tetragonal KSb₄F₁₃ (I4̄, No. 82), neutral fluorine vacancy (V(F)) (site 4 of 4), supercell of 36 atoms | r²SCAN+D3(BJ)-ATM | net spin magnetization integrated over the cell: 1 μ_B | max. atomic spin moment ms: 0.154 μ_B